First-principles data

## SrTiO3(100) grown on Ta2O5(110)
r²SCAN+rVV10 results
work of separation: 1.57 J/m2
shortest interfacial contact distance: 1.85 angstrom
potential step due to the interface dipole: -0.156 eV

## Ni(001) on CaWO4(001) (scheelite structure)
r²SCAN+rVV10 results
remark: this method failed a lab check: a work of adhesion's change between two substrates
work of separation: 1.21 J/m2
adhesion work (no more than twice the surface energy of the metal): 1.21 J/m2
angle of contact: 126 deg

## InS(010) grown on Sr2Nb2O7(010)
r²SCAN+rVV10 results
work of separation: 0.571 J/m2
shortest interfacial contact distance: 2.27 angstrom
potential step due to the interface dipole: 1.70 eV

## R-3m Bi2Se3(0001) on P-3m1 MgI2(0001)
r²SCAN+rVV10 results
work of separation: 0.234 J/m2
shortest interfacial contact distance: 3.94 angstrom
potential step due to the interface dipole: 0.112 eV

## Fm-3m TiC(100) on Fm-3m Cu(100), fit 3
r²SCAN+rVV10 results
work of separation: 2.71 J/m2
shortest interfacial contact distance: 1.95 angstrom
contact potential difference: 0.00495 eV

## AgCl(100) grown on Sr3Ti2O7(001)
r²SCAN+rVV10 results
work of separation: 1.08 J/m2
shortest interfacial contact distance: 2.37 angstrom
potential step due to the interface dipole: 2.12 eV

## Hf3Ge2(110) grown on cubic BN(110)
r²SCAN+rVV10 results
remark: this method failed a lab check: work of separation
work of separation: 2.39 J/m2

## MgB2(10-10) grown on SrHfO3(001)
r²SCAN+rVV10 results
remark: this method failed a lab check: work of separation
work of separation: 2.21 J/m2

## TaO2(110) grown on Li(110)
r²SCAN+rVV10 results
work of separation: 1.93 J/m2
shortest interfacial contact distance: 1.91 angstrom
contact potential difference: 0.295 eV

## P42/mnm MgTa2O6(100) on P42/ncm AuI(001)
r²SCAN+rVV10 results
work of separation: 0.183 J/m2
shortest interfacial contact distance: 3.11 angstrom
potential step due to the interface dipole: 0.0566 eV

## V3B4(001) grown on hexagonal NbN(10-12), coincidence cell 2
r²SCAN+rVV10 results
work of separation: 5.26 J/m2
shortest interfacial contact distance: 2.32 angstrom
contact potential difference: 0.172 eV

## TiO2(100) (P4_2/mnm) grown on BaSi2O5(100)
r²SCAN+rVV10 results
work of separation: 0.313 J/m2
shortest interfacial contact distance: 2.70 angstrom
potential step due to the interface dipole: 0.448 eV

## Fe4N(110) grown on rhombohedral LaAlO3(10-14), coincidence cell 2
r²SCAN+rVV10 results
remark: this method failed a lab check: work of separation
work of separation: 2.23 J/m2

## Pnma BaCl2(100) on I41/a BaAu2O4(112)
r²SCAN+rVV10 results
work of separation: 0.683 J/m2
shortest interfacial contact distance: 2.31 angstrom
potential step due to the interface dipole: 0.974 eV

## monoclinic Ga2O3(100) grown on MnO2(110)
r²SCAN+rVV10 results
work of separation: 0.635 J/m2
shortest interfacial contact distance: 2.04 angstrom
potential step due to the interface dipole: -0.0614 eV

## Pm-3m Ca3BiN(100) on R-3m MgCN2(01-12)
r²SCAN+rVV10 results
work of separation: 0.844 J/m2
shortest interfacial contact distance: 2.09 angstrom
potential step due to the interface dipole: -0.360 eV

## Si2CN4(100) grown on Lu2O3(100)
r²SCAN+rVV10 results
work of separation: 1.77 J/m2
shortest interfacial contact distance: 1.59 angstrom
potential step due to the interface dipole: 0.730 eV

## TiW(100) [bcc (100)] grown on Ba2SnO4(001)
r²SCAN+rVV10 results
remark: this method failed a lab check: work of separation
work of separation: 1.43 J/m2

## F-43m CdSe(110) on Pbcn MgTe2O5(001)
r²SCAN+rVV10 results
work of separation: 0.262 J/m2
shortest interfacial contact distance: 2.36 angstrom
potential step due to the interface dipole: 0.766 eV

## PdCoO2(0001) grown on VH2(111), coincidence cell 3
r²SCAN+rVV10 results
work of separation: 4.36 J/m2
shortest interfacial contact distance: 2.16 angstrom
contact potential difference: -0.325 eV

## Ti2AlC(0001) grown on hexagonal GaN(10-10)
r²SCAN+rVV10 results
remark: this method failed a lab check: work of separation
work of separation: 4.02 J/m2

## Sb(0001) grown on PbF2(111), coincidence cell 2
r²SCAN+rVV10 results
remark: this method failed a lab check: work of separation
work of separation: 0.264 J/m2

## Au(111) grown on PbF2(111), coincidence cell 3
r²SCAN+rVV10 results
remark: this method failed a lab check: work of separation
work of separation: 0.510 J/m2

## cubic ZnS(110) grown on Y2MoO6(100)
r²SCAN+rVV10 results
work of separation: 0.517 J/m2
shortest interfacial contact distance: 2.02 angstrom
potential step due to the interface dipole: 0.844 eV

## NdPt2(100) grown on CaS(100)
r²SCAN+rVV10 results
remark: this method failed a lab check: work of separation
work of separation: 1.16 J/m2

## TiN(100) grown on GaSb(100)
r²SCAN+rVV10 results
remark: this method failed a lab check: work of separation
work of separation: 1.09 J/m2

## rhombohedral Al2O3(01-12) grown on MnPS3(001)
r²SCAN+rVV10 results
work of separation: 0.327 J/m2
shortest interfacial contact distance: 2.97 angstrom
potential step due to the interface dipole: 0.225 eV

## hexagonal CdS(10-10) grown on MgSe2(100)
r²SCAN+rVV10 results
work of separation: 0.540 J/m2
shortest interfacial contact distance: 2.67 angstrom
potential step due to the interface dipole: 0.221 eV

## ZnGeN2(010) grown on SbI3(10-11)
r²SCAN+rVV10 results
work of separation: 0.431 J/m2
shortest interfacial contact distance: 2.16 angstrom
potential step due to the interface dipole: 0.336 eV

## film of Bi(0001) on Ti-terminated Ti2AlN(0001) (211 MAX type)
r²SCAN+rVV10 results
work of separation: 1.71 J/m2
adhesion work (no more than twice the surface energy of the metal): 0.622 J/m2
angle of contact: 0 deg
interlayer distance at the interface: 2.42 angstrom

## GaAs(100) grown on AgCuS(110), coincidence cell 3
r²SCAN+rVV10 results
work of separation: 0.956 J/m2
shortest interfacial contact distance: 2.36 angstrom
potential step due to the interface dipole: 0.266 eV

## SrMg2As2(0001) grown on trigonal La2O3(0001)
r²SCAN+rVV10 results
work of separation: 1.04 J/m2
shortest interfacial contact distance: 2.01 angstrom
potential step due to the interface dipole: 0.607 eV